DFT results

tetragonal Sc5PdNi4(110) [P4/mmm], film thickness 4.5 Å | r2SCAN+rVV10 | work function 3.35 eV
RuRhPt2Al4 [P4mm], neutral Al vacancy (next to 6 Al, 4 Pt and 4 Ru), 32-atom cell, from the pure elements | TM (remark: doubtful: it includes the strain energy of another functional's geometry) | defect formation energy 3.39 eV
SnZnSeTe, neutral point defect Vac(Se) in a sheet, supercell of 36 atoms | r²SCAN (remark: doubtful) | work function 4.67 eV
monoclinic thallium molybdate (Tl2MoO4) [C2], substitutional vanadium impurity at the molybdenum site, sublattice concentration 1/4 | r²SCAN | lattice constant a 10.54 Å | lattice constant b 6.248 Å | lattice constant c 7.923 Å | mean distance from the doped site to its 4 nearest neighbours 1.721 Å | change in volume per atom -4.494 %
monoclinic NiAgCu2Al6 [Cm], neutral point defect Vac(Al) (site 5 of 6), supercell of 30 atoms | GGA-PBEsol | density of states within about 0.4 eV of the Fermi level 0.227 states/eV per atom
tetragonal SrCd2Ge2(100) [I4/mmm], film thickness 8.9 Å | HSE06 (remark: doubtful: it includes the strain energy of another functional's geometry) | surface energy 0.68 J/m²
trigonal Ti2Mo2CN3 [P3m1] | v2-sregTM | density of states within about 0.4 eV of the Fermi level 0.416 states/eV per atom | spin polarisation near the Fermi level 1.35 % | largest spin moment on one atom 0.241 μB
TaNbCSe2 [P3m1] | MS-B86bl | density of states within about 0.2 eV of the Fermi level 0.192 states/eV per atom
TiIrCoAl [F-43m], Ni substituting for Ir, 1 in 8 | GGA-PBEsol | density of states within about 0.4 eV of the Fermi level 0.556 states/eV per atom | spin polarisation near the Fermi level 26.93 % | net spin moment of the cell 6.065 μB | largest spin moment on one atom 0.916 μB
Ti5Se4 [I4/m], Cr substituting for Ti (7-fold site), 1 in 15 | PET-OMat-S (machine-learned potential) | substitution energy 1.62 eV
LaCO [C2/m], (010) surface, 5.9 Å film | LDA (remark: doubtful: it includes the strain energy of another functional's geometry) | surface energy 1.05 J/m²
tetragonal Sr2TiO3F2(100) [P4/nmm], film thickness 7.5 Å | HSE12s | computed smallest direct gap 5.308 eV
CaMgF4 [C2/c], (110) surface, 9.6 Å film | GAM | electron affinity 1.08 eV
pyrite-type platinum pernitride(001), film thickness 4.8 Å | GGA-PBEsol (remark: doubtful: the cell's symmetry or starting geometry may have kept it from a lower structure) | electron affinity 5.05 eV
orthorhombic AgBiSF2 [Cmcm] | SevenNet-l3i5 (machine-learned potential) | energy of formation -1.37 eV per atom
tetragonal NiAg2Al4 [I4mm] | HSEsol | computed band gap 0.00 eV
orthorhombic U2TlSe6(100) [Immm], film thickness 3.9 Å | GGA-PBEsol | work function 4.28 eV
triclinic SrI4 [P-1] | r2SCAN+D4 | computed widest gap near the Fermi level 1.996 eV | computed gap between filled and empty levels 1.996 eV
rhombohedral Pt3Cu4 [R3], neutral point defect Vac(Cu) (site 1 of 2), 28-atom supercell, Pt-rich conditions | mBEEF (remark: doubtful: it includes the strain energy of another functional's geometry) | defect formation energy 1.14 eV
tetragonal Co2PdAl3(110) [P4/mmm], film thickness 7.9 Å | HSE12s (remark: doubtful: it includes the strain energy of another functional's geometry) | surface energy 0.32 J/m²
trigonal SrMgCu2Ga2 [P-3m1] | GGA-PBEsol | lowest optical phonon at the zone centre (negative if imaginary) 89.14 cm⁻¹
orthorhombic Y5Co2Pt [Fmmm], neutral point defect Vac(Pt), supercell of 32 atoms | HSE06 | density of states within about 0.4 eV of the Fermi level 0.692 states/eV per atom
NbNi2Al [P4/mmm], Au substituting for Ni, 25% Au | HSE06 | density of states within about 0.4 eV of the Fermi level 0.543 states/eV per atom
tetragonal Ca2Zn7In [P-4m2] | PET-MAD-S 1.6 (machine-learned potential) | shear modulus (Hill average) 22.68 GPa | Young's modulus (Hill average) 59.96 GPa | elastic constant C11 89.11 GPa | elastic constant C12 27.95 GPa | elastic constant C13 49.35 GPa | elastic constant C33 75.11 GPa
monoclinic MgZn2Te3 [Cc] | HSE12s | computed smallest direct gap 2.582 eV
M-fergusonite lutetium niobate, point defect Pt(Lu), sublattice concentration 1/4 | GGA-PBEsol | substitution energy 10.80 eV
tetragonal Sc5ZrAu4(110) [P4/mmm], film thickness 7.0 Å | HISS | computed band gap 0.00 eV
monoclinic Y2TiMnGa2B [Cm] | HSE06 | computed band gap 0.00 eV
monoclinic Mo2SSe2Te [Cm] | LDA | hole mass (harmonic mean over directions) 1.125 m_e
tetragonal TiNbAl2 [P4/mmm], point defect Ta(Nb), sublattice concentration 1/8 | r²SCAN | substitution energy 0.24 eV
monoclinic Li2RaGeTeSe3 [Cm] | HSE06 | mean distance from Se to its 3 nearest neighbours 2.575 Å | mean distance from Te to its 3 nearest neighbours 2.765 Å
monoclinic lithium niobate (LiNbO3) [Pm], point defect P(O) (2-fold site), sublattice concentration 1/18 | LDA (remark: doubtful: it includes the strain energy of another functional's geometry) | substitution energy 6.75 eV